First-principles data

Task: estimate the DFT (PBEsol) result for CrRh₂Te₄ (space group C2/m).
Answer: volume 21.7 Å³/atom

Task: estimate the SevenNet-0 (machine-learned potential) result for F₆PtSr (space group Fm3̄m) (ε_biax = +3% in the (001) plane).
Answer: volume 22.1 Å³/atom